First-principles data

Crystal, Symmetry, System, Method, Result
MgZn2O3, No. 156, "(11-20) slab, 9.6 Å thin film", LDA, average nearest-neighbor distance ⟨d_NN⟩ 1.904 Å; vertical distance between the film's topmost and bottommost nuclei 7.997 Å; minimum interatomic distance 1.830 Å
AlNbN2, R-3m, "(11-20) surface, 8.6 Å film", LDA, average nearest-neighbor distance ⟨d_NN⟩ 1.989 Å; vertical distance between the film's topmost and bottommost nuclei 7.175 Å; minimum interatomic distance 1.895 Å
cobalt monoselenide (CoSe), No. 194, "(11-20) slab, 5.3 Å thin film", PBEsol, average nearest-neighbor distance ⟨d_NN⟩ 2.284 Å; vertical distance between the film's topmost and bottommost nuclei 3.671 Å; minimum interatomic distance 2.240 Å
ScGaO3, No. 161, "(11-20) slab, 5.2 Å thin film", PBEsol, average nearest-neighbor distance ⟨d_NN⟩ 1.927 Å; vertical distance between the film's topmost and bottommost nuclei 4.351 Å; minimum interatomic distance 1.833 Å
MgZn2S3, Cm, "(010) surface, 11.5 Å film", LDA, average nearest-neighbor distance ⟨d_NN⟩ 2.282 Å; vertical distance between the film's topmost and bottommost nuclei 9.865 Å; minimum interatomic distance 2.218 Å
silicon diphosphide (SiP2), No. 55, "isolated sheet, 2 monolayers", PBE+D3(BJ), average nearest-neighbor distance ⟨d_NN⟩ 2.259 Å; thickness excluding van der Waals radii 12.58 Å; mean interlayer distance 6.908 Å
galena (PbS), Fm-3m, "(001) surface, 8.9 Å film", PBEsol, average nearest-neighbor distance ⟨d_NN⟩ 2.854 Å; vertical distance between the film's topmost and bottommost nuclei 5.735 Å; minimum interatomic distance 2.840 Å
alpha-molybdenum(III) chloride, -, "isolated sheet, 2 monolayers", rev-vdW-DF2, average nearest-neighbor distance ⟨d_NN⟩ 2.402 Å; thickness excluding van der Waals radii 9.529 Å; mean interlayer distance 6.093 Å